| Formula | Case | Method | Remark | Result |
|---|---|---|---|---|
| adsorbate-free RuAl(110) | ordered monolayer of the alkyne C8H6 (R-C≡CH → RCC* + ½ H2, R = phenyl) | r²SCAN+rVV10 on rev-vdW-DF2 geometries | this kind of calculation missed its lab check; r2SCAN+rVV10's magnetism here may be an artefact | grafting density σ with the lower energy per molecule (tested at 3.19 and 3.99) 3.99 molecules/nm² |
| bare tetragonal SrTiO3(001), SrO-ended | ordered monolayer of the sulfonic acid C8H18O3S (R-SO3H → RSO3* + H*, R = octyl, H* on a surface anion) | BEEF-vdW on rev-vdW-DF2 geometries | this kind of calculation missed its lab check | molecular areal density of lowest energy per molecule (candidates 2.2, 3.3 and 4.95) 2.20 molecules/nm² |
| bare Ni(111) | ordered monolayer of the alcohol C8H18O (R-OH → RO* + ½ H2, R = octyl) | r²SCAN+rVV10 on rev-vdW-DF2 geometries | this kind of calculation missed its lab check | molecular areal density of lowest energy per molecule (candidates 3.85, 4.81 and 5.5) 3.85 molecules/nm² |
| bare WC(0001), ending in W | ordered monolayer of the amine C8H19N (R-NH2 → RNH2*, R = octyl) | rev-vdW-DF2 | this kind of calculation missed its lab check | molecular areal density of lowest energy per molecule (candidates 3.9, 4.55 and 5.47) 3.90 molecules/nm² |